DFT results

| formula | space group | case | functional | remark | result |
|---|---|---|---|---|---|
| MnFe8Co3Pt4 | P4mm | - | PET-OMat-S (machine-learned potential) | without LO-TO splitting | highest zone-center phonon frequency 256 cm-1 |
| Mg2PdO3 | Immm | - | HSE06 | doubtful: a missing or small moment may come from starting with too little spin, or none | calculated band gap 0.00 eV |
| NiPd5Si3 | I-4m2 | -1.5% uniaxial strain along [100] | PBEsol | - | volume 14.6 Å³/atom |
| CoAu5 | P4/mmm | - | OFR2 | - | volume 16.2 Å³/atom |
| Sc4C3 | I-43d | (110) in-plane biaxial strain of -2.4%, no out-of-plane cell relaxation | r2SCAN | - | calculated band gap 0.39 eV |
| ordered Zr0.5Ti0.5Se2 | P2/m | - | r2SCAN+D3(BJ) | - | formation energy -1.42 eV/atom |
| Ru3Pt2Ni | P3m1 | - | HSE06 | - | volume 13.5 Å³/atom |
| YAlCO | R-3m | -0.8% axial strain in the [11-20] direction | vdW-DF-C09 | doubtful | mean electron effective mass 0.36 m_e |
| CdLaCuAsP | Cm | on the lattice of MgLaCuAsP | r2SCAN | - | calculated smallest direct gap 1.245 eV |
| Ir3RuCu2 | P4mm | on the lattice of Ir3NiCu2 | BEEF-vdW | - | density of states within about 0.2 eV of the Fermi level 0.853 states/eV per atom |
| carbon diselenide | Pa-3 | - | rev-vdW-DF2 | - | hole mass (harmonic mean over directions) 1.157 m_e |
| Sr4Al5La | P4/mmm | - | r2SCAN | - | density of states within about 0.2 eV of the Fermi level 0.523 states/eV per atom |